Within r²SCAN, LiYCo₂Ni₂ in Imm2 is found to have a calculated energy gap of 0.00 eV.

Li₄OsO₆ in C2/m was studied in PBE, where its volume per atom equals 9.8 Å³/atom.

Within r2SCAN+rVV10, BaSrAuBi in F-43m is found to have a total magnetic moment per atom of 0.00 μ_B/atom.

Within r²SCAN, ZnZrTa₂O₈ in P2 is found to have a density of 7.67 g/cm³, an energy above the convex hull of competing phases of 7 meV/atom and an E_coh per atom of 6.84 eV atom⁻¹.

Within r²SCAN, BaLaNiO₄ in I4mm (remark: the magnetic order is undecided) is found to have a total magnetic moment per atom of 0.00 μ_B/atom.

Within r2SCAN+U, NiMn₂ReO₆ in R3 is found to have a calculated energy gap of 0.06 eV.

LaU₂Se₄ in I-42d was studied in PBE, where its calculated energy gap equals 0.00 eV.

Within r2SCAN+rVV10, 1T-NbS₂ is found to have a total magnetic moment per atom of 0.00 μ_B/atom.

Within r2SCAN+U+V (U and V by linear response), MnCl₂ in Pnnm (element: Mn) is found to have a r2SCAN+U+V max. site moment of 4.54 μ_B.

Mg2ScRuO6 in P1 was studied in r²SCAN, where its volume per atom equals 10.8 Å³/atom.

Within r2SCAN+rVV10, RbCdAs in Pnma is found to have a total magnetic moment per atom of 0.00 μ_B/atom.

ErZnAsO in P4/nmm was studied in HSE06 (remark: 4f levels left out), where its calculated energy gap equals 1.76 eV.

NbO2Br in Ama2 was studied in HSE06, where its calculated minimum direct energy gap equals 2.76 eV.

Within r2SCAN+rVV10, Li₂MnN₂ in P-3m1 is found to have a density of 3.93 g/cm³ and an E_coh per atom of 3.94 eV atom⁻¹.

Within r²SCAN, AuCrTe₂ in R-3m is found to have a ΔHf of -0.27 eV atom⁻¹.

TlLaTe₂ in Fm-3m was studied in r2SCAN+rVV10, where its volume per atom equals 31.4 Å³/atom.

Within r2SCAN+U, NaTiV₂O₆ in C2/m is found to have a volume per atom of 11.3 Å³/atom.

LaRu₅As₃ in Cmcm was studied in r²SCAN, where its total magnetic moment per atom equals 0.00 μ_B/atom.

RbLiMoO₄ in P6₃ was studied in r²SCAN, where its volume per atom equals 17.9 Å³/atom.

Within r2SCAN+rVV10, Rb₆SnI₁₀ in P-31c is found to have a volume per atom of 41.3 Å³/atom.

Within r²SCAN, CrHf₂CN₂ in P-3m1 is found to have a density of 11.29 g/cm³, an energy above the convex hull of competing phases of 57 meV/atom, an E_coh per atom of 6.84 eV atom⁻¹ and a DOS at EF of 0.17 per eV per atom.

Within r2SCAN+U+rVV10, MnWI₅ in Cmme is found to have a density of 5.18 g/cm³ and an energy above the convex hull of competing phases of 55 meV/atom.

MgAgAs-type ErNiSb was studied in HSE06 (remark: 4f levels left out), where its calculated minimum direct energy gap equals 1.54 eV.

BaSrMn₃As₄ in Amm2 was studied in HSE06, where its calculated minimum direct energy gap equals 0.43 eV.